[r²SCAN] Sm₂TiO₅ (Pnma, #62) (remark: 4f levels left out): calculated least direct gap = 3.99 eV; vs observed: Sm2TiO5 (Pnma): optical gap = 4.7 eV (film, 298 K, oxidised Sm/TiO2 bilayer on quartz, Tauc plot)
[r2SCAN+rVV10] ordered MoTe₀.₅S₁.₅ (P3m1, #156): calculated least direct gap = 0.89 eV, calculated band gap with spin-orbit coupling = 0.26 eV
[r2SCAN+U] BaWF₇ (P2₁/m, #11): calculated least direct gap = 1.86 eV, calculated band gap with spin-orbit coupling = 1.85 eV
[r2SCAN+U] Ba2Cu2NiF12 (P-1): calculated least direct gap = 0.53 eV